Calculated properties

Formula & System & Method & Remark & Result \\
\hline
gas-phase oxidative addition IrCp + CH3CH2I → Ir(C2H5)CpI & - & ωB97X-D3(BJ) & - & Hirshfeld charge of Ir in the first reactant 0.05 e; length of the carbon–iodine bond that reacts in the second reactant 2.13 Å; Mayer's bond order for the reacting carbon-iodine bond in the second-listed reactant 1.03; q_Hirshfeld(C) at the reaction site in reactant 2 -0.08 e \\
non-crystalline Ga-Zn oxide of metal composition Ga:Zn = 2:1 & Ga atom (bonded to 5 O at 1.91 to 1.97 Å), pristine, quenched model 4 & HSE06 on r2SCAN geometries & such values missed their lab check; a learned potential made the glass; the sign means little, as η is near 1 & ⁷¹Ga C_Q -13.0 MHz \\
O_i point defect near the interface of a-ZrO2 on a-Al2O3 & z = 2.6 Å into a-Al2O3 (z = 0 at interface 2), bonding neighbors: q = +2, 2 Al + 1 O, and q = -2, 3 Al & HISS & one site in one model; the defect moves or rebonds away from this site; not converged with the cell's size; its depth differs with its charge; the same calculation in HSE06 missed its lab check & ε(0/-2) − E_VBM, a-ZrO2 2.46 eV \\
C2H5 adsorbed on the MeCp-precovered Ru(0001) surface (1.9 MeCp/nm²) & slab cell with a surface area of 1.59 nm² & rev-vdW-DF2 & - & net Bader charge of the adsorbate -0.33 e; change in work function due to adsorption -0.15 eV; top harmonic vibrational frequency of the adsorbed species 3017 1/cm \\
α-cristobalite SiO2(101) with 4.9 single silanols per nm² & band of the O-H stretch of hydrogen-bonded OH bonded to Si (one mode per cell) at the reacting site after the step O-SiMe3* + AlMe2(OiPr) → O-AlMe(OiPr)* + SiMe4 (earlier: SiMe3(NMe2) binds at O-H and loses NMe2 as HNMe2), 1.6 nm² cell & rev-vdW-DF2 & the product may have lower forms & average interatomic distance in the bonds that stretch 1.023 Å \\
thermal ALD of CoAl on Al/Co-terminated CoAl(110) from Co(iPr-dad)2, then AlH(CH3)2 & doses: 10 Pa for 2 s then 100 Pa for 10 s, with 5 s purges, iPr-dad: 1,4-diisopropyl-1,4-diazabutadiene & a mean-field microkinetic model on r2SCAN+rVV10//rev-vdW-DF2 (worse than guessing on published processes) & this model missed its lab check; the model has no sink for the precursor's carbon, so any that stays limits growth; the slab's lower magnetic state isn't used; the cycles deposit an excess of the co-reactant's metal, with solid C favoured; the co-reactant alone keeps depositing its own metal & net per-cycle Al growth at 300 °C 70 atoms/nm²; net per-cycle Co growth at 300 °C 0.00 atoms/nm²; net per-cycle Al growth at 400 °C 3900 atoms/nm²; net per-cycle Co growth at 400 °C 0.00 atoms/nm² \\
a shorted capacitor of wurtzite Ga0.67Sc0.33N (0001) between Hf-ended HfN(111) electrodes & 8 cation planes thick, ordered alloy with zigzag chains of the rarer cation, rock-salt HfN strained to fit the film, single domain & RPBE on r2SCAN+rVV10 geometries & the same calculation in HSE06 missed its lab check; an interface reacted; sensitive to the k-mesh & n-type SBH (polarization away from the interface) 1.24 eV; electron barrier Φe at the interface with positive bound polarization charge 0.98 eV; hole injection barrier at the electrode from which the polarization points away 1.89 eV; hole injection barrier at the electrode to which the polarization points 2.15 eV \\
non-crystalline Ga-Zn oxide of metal composition Ga:Zn = 1:1 & O atom (bonded to 2 Ga and 1 Zn; 3.13 Å from the defect) at interstitial H (charge +1; as a hydroxyl; nearest metals Ga at 2.4 Å, Zn at 2.5 Å, Ga at 2.6 Å, Zn at 3.1 Å and Zn at 3.1 Å) & r2SCAN meta-GGA & such values missed their lab check; a learned potential made the glass; includes a lasting rearrangement of the glass & ¹⁷O quadrupole coupling C_Q (eQV_zz/h) 5.13 MHz; asymmetry parameter of the nuclear quadrupole interaction 0.73 \\
vacant O site near the interface of SiO2 on both polar faces of GaN & 6.1 Å into the amorphous SiO2 from interface 1, the Ga face, (0001), of GaN against SiO2, total charge 0, reaction: Si-Si + H2 → Si-H + H-Si & r2SCAN meta-GGA & one path at one site in one model; may include a change elsewhere in the stack; only H's modes are counted; not checked against measurements & zero-point vibrational energy (ZPVE) correction to the forward barrier height, with H 0.051 eV; forward-barrier shift from zero-point motion with deuterium 0.036 eV; ZPVE correction to the reverse reaction barrier with H -0.084 eV; ZPVE correction to the reverse reaction barrier with D -0.059 eV; ΔZPE of reaction for H 0.134 eV; ZPE correction to the reaction energy (D) 0.095 eV \\
unsupported 10-cation-layer (111) slab cleaved from ferroelectric o-HfO2 (Pca21) & P ∥ c, 4 H2O(ads) per face and 1 H⁺ transferred (+ face → − face) per 45 Å² cell & r2SCAN+rVV10 & not checked against measurements & d_avg(OH–cation) for 2-fold coordination at the negative polar surface 2.19 Å; average Bader charge of OH coordinated to 2 cations on the negatively polarized surface -0.70 e; mean Bader charge of H2O bound to no cations (at the polarization's negative face) -0.02 e; mean metal–H2O distance for H2O bonded to 1 metal atom at the negative polar face 2.32 Å; mean Bader charge on H2O bonded to 1 cation at the negative polar face 0.01 e \\
non-crystalline Ga-Zn oxide of metal composition Ga:Zn = 1:5 & O atom (bonded to 4 Zn at 1.85 to 2.07 Å), pristine, quenched model 6 & r2SCAN meta-GGA & such values missed their lab check; a learned potential made the glass & ¹⁷O quadrupole coupling C_Q (eQV_zz/h) 2.40 MHz; asymmetry parameter of the nuclear quadrupole interaction 0.79 \\
clean arsenic-terminated silicon (001) surface, 2×1 & neutral S atom on Si's site, in-plane supercell area 2.36 nm² & r2SCAN+rVV10 & the dopant has lost some of that site's bonds & ⟨d(S–host)⟩, layer 4, between dimer rows 2.24 Å \\
Cl-precovered Rh(111) (6.0 Cl per nm²) with adsorbed CH3CH2I & slab cell with a surface area of 1.01 nm² & optB88-vdW//rev-vdW-DF2 & the same calculation in rev-vdW-DF2 missed its lab check on clean surfaces & ΔE_ads (negative for stable adsorption) -1.12 eV; adsorption energy relative to that on the clean surface (positive = destabilized) 0.20 eV \\
4H-SiC & As-on-Si substitution neighboring a vanadium-on-Si substitution, 4H polytype, charge 0, spin 1, on the hexagonal site of Si and the quasi-cubic site of Si, about Cs symmetry, nucleus: Si with 4 C at 1.85 to 1.90 Å, 3.02 Å from the atom with the most spin, mean of 2 alike & DD-PBE0 on HSE06 geometries & the isotropic part lacks core polarization & isotropic part of the ²⁹Si hyperfine tensor -19.3 MHz; silicon-29 dipolar hyperfine coupling constant (A∥ − A_iso)/2 -0.95 MHz \\
Si0.5Ge0.5(100)-(2×1):H, one H per dimer atom, with an Cl areal density of 0.8 nm⁻² replacing H & recoil ejection of SiCl from the surface, individual trajectory after a 8.045 eV surface-normal kick toward the vacuum on SiCl as a whole, linked to the slab by 3 Si–Ge bonds, its Si located 1.94 Å below the uppermost atom, 1.22 nm² cell at 0 K & r2SCAN molecular dynamics & - & ΔPE at 128.96 fs 6.34 eV; ΔPE at 164.16 fs 6.33 eV \\
thermal atomic layer deposition of Ti5Si3 from Ti(N(CH3)2)4, SiH4 and H2 (pulsed in that order) on Ti5Si3(0001) terminated by both Si and Ti & doses: 10 Pa for 2 s then 100 Pa for 10 s then 100 Pa for 10 s, with 5 s purges & a mean-field microkinetic model on RPBE//rev-vdW-DF2 (worse than guessing on published processes) & this model missed its lab check; the model has no sink for the precursor's carbon, so any that stays limits growth; no growth of Ti5Si3; that may be false, as this functional puts deposition too far uphill; not yet steady & net per-cycle Si growth at 200 °C 0.073 atoms/nm²; net per-cycle Ti growth at 200 °C 0.00 atoms/nm² \\